Simulation summary

| Crystal | System | Functional | Remark | Wave number (harmonic) [cm-1] |
|---|---|---|---|---|
| hydroxylated α-cristobalite SiO2(101) (single silanols, 4.9 OH/nm²) | band of the skeletal bend at O bonded to C and Ru (mixed with the skeletal bend at Ru bonded to four O; one mode per cell) at the reacting site after the step O-Ru(C5H5)* + HCOOH → O-Ru(O2CH)* + CpH (earlier: RuCp2 binds at O-H and loses Cp as CpH), 1.6 nm² cell | rev-vdW-DF2 | such values missed their lab check in r2SCAN+rVV10; the product may have lower forms | 773 |